Simulation summary

With HISS, we obtain for O vacancy in the vicinity of the a-InGaZnO<sub>4</sub>/a-Al<sub>2</sub>O<sub>3</sub> interface (d = 1.5 Å from interface 1 into a-InGaZnO<sub>4</sub>, first shell 1 Ga / 2 In, E<sub>F</sub> = E<sub>V</sub> (a-InGaZnO<sub>4</sub>), μ ref. O<sub>2</sub> molecule) (remark: one site in one model; a nearby site is lower; a lower state of another sort isn't counted; a lower structure may be missing; not checked against measurements) a formation energy (charge +2) of -2.57 eV.
Calculations on CH<sub>3</sub>CH<sub>2</sub>CH adsorbed on the Rh (111) facet with RPBE//rev-vdW-DF2 (remark: the same calculation in rev-vdW-DF2 missed its lab check; some starts fell apart, so it may be short-lived) yield a formation energy (against CH4(g) and H2(g)) of 2.69 eV.
Calculations on atomic H adsorbed on Ru/Si-terminated CsCl-type RuSi(110) with rev-vdW-DF2 (remark: this method missed its lab check) yield a formation energy (against H2(g)) of -0.22 eV.
Calculations on H_i in a-In<sub>2</sub>O<sub>3</sub> (averaged over sites, Fermi level at E<sub>C</sub>, chemical potential from ½H<sub>2</sub>) with r2SCAN (remark: a learned potential made the glass; not checked against measurements) yield a formation energy (charge +1) of -1.49 eV and a formation energy (charge -1, counting only the hydride at -1) of 1.64 eV.
Calculations on one added water molecule (whole or as two hydroxyls) in amorphous In-Zn oxide (In:Zn = 1:2) (at a site beside a void where it rests at charge 0 as two hydroxyls, with O bonded to Zn at 1.95 Å, In at 2.19 Å, Zn at 2.29 Å, and O bonded to Zn at 1.96 Å, Zn at 1.98 Å, Zn at 2.46 Å, Fermi level at the conduction band minimum, against water vapour) with HSE06 (remark: a learned potential made the glass; not checked against measurements, and a related check on crystals missed; without dispersion; one site in one model) yield a formation energy (charge 0) of -0.75 eV.
With HSE06, we obtain for one added water molecule (whole or as two hydroxyls) in amorphous InGaZnO4 of low density (5.53 g/cm³) (at a site beside a void where it rests at charge 0 as two hydroxyls, with O bonded to Ga at 1.97 Å, In at 2.15 Å, and O bonded to Ga at 1.93 Å, In at 2.16 Å, Fermi level at the conduction band minimum, against water vapour) (remark: a learned potential made the glass; not checked against measurements, and a related check on crystals missed; without dispersion; one site in one model) a formation energy (charge 0) of -0.64 eV.
Calculations on Al(dmap)(CH3) adsorbed on Al-terminated θ-CuAl2(001) (dmap: 1-dimethylamino-2-propoxide) with r2SCAN+rVV10//rev-vdW-DF2 (remark: the same calculation in rev-vdW-DF2 missed its lab check) yield a formation energy (against Al(s), CH4(g), H2O(g), NH3(g) and H2(g)) of 2.76 eV.
With r2SCAN, we obtain for an intact O<sub>2</sub> molecule in the interstitial space of amorphous In–Ga–Zn oxide (In/Ga/Zn = 2/3/1) (cavity-adjacent position occupied in the 0 charge state by spin-triplet O<sub>2</sub>, both O atoms uncoordinated by metal, ε<sub>F</sub> at the CBM, chemical potential taken from O<sub>2</sub> gas) (remark: a learned potential made the glass; not checked against measurements, and a related check on crystals missed; without dispersion; one site in one model) a formation energy (charge 0) of 0.70 eV and a formation energy (charge -1) of 0.13 eV.